compound; space group; case; method; remark; result
monoclinic ordered Zr1.5Ti0.5PS2; Pm, #6; -; r2SCAN+rVV10; -; density of states within about 0.2 eV of the Fermi level 0.426 states/eV per atom
rhombohedral Sc2Co3Ga; R-3m, #166; -1% uniaxial strain along [1-100]; TASK; -; density of states within about 0.2 eV of the Fermi level 1.141 states/eV per atom
monoclinic PdPt5; C2/m, #12; -; HSE06; -; density of states within about 0.2 eV of the Fermi level 1.185 states/eV per atom
B19 TiPt; Pmma; +3.38% shear strain between [100] and [010]; r²SCAN; -; "density of states within about 0.2 eV of the Fermi level 0.870 states/eV per atom; mean Fermi velocity 3.651 10⁵ m/s; energy relative to the unstrained cell 3.988 meV/atom; shear stress 2.405 GPa"
tetragonal TiRh2Al; P4/mmm, #123; -; MS-PBEl; -; "density of states within about 0.2 eV of the Fermi level 0.618 states/eV per atom; mean Fermi velocity 3.527 10⁵ m/s"
monoclinic WNb4; C2/m, #12; -; r²SCAN; -; density of states within about 0.2 eV of the Fermi level 1.138 states/eV per atom
rhombohedral RbCO3; R-3c, #167; -3.6% biaxial strain in the (11-20) plane, other dimensions held; r²SCAN; doubtful: the average over energy may be far from the value at the Fermi level itself, and can even change the other way; density of states within about 0.2 eV of the Fermi level 1.092 states/eV per atom
orthorhombic PdNiAuIn; Pmmm, #47; -2% biaxial strain in the (001) plane; rev-vdW-DF2; -; "density of states within about 0.2 eV of the Fermi level 0.280 states/eV per atom; energy relative to the unstrained cell 8.820 meV/atom; mean in-plane stress, positive in tension -4.669 GPa"